First-principles data

When RbCuPdTe5 in #11 is calculated with r2SCAN meta-GGA, the formation energy is -0.43 eV/atom.
We ran r2SCAN+rVV10 on Li8Sb3 in #71 and found that its V/N is 18.7 Å³ per atom.
When BaBPO5 in #152 is calculated with r2SCAN meta-GGA, the formation energy is -2.91 eV/atom.
We ran an independent-particle absorption spectrum (r2SCAN+rVV10, shifted to HSE06's gap) on BaCuScTe3 in #63 and found that its Δn(589 nm) is 0.810, its real part of the complex refractive index at 589 nm is 3.67 and its calculated optical absorption edge minus bandgap is 0.44 eV.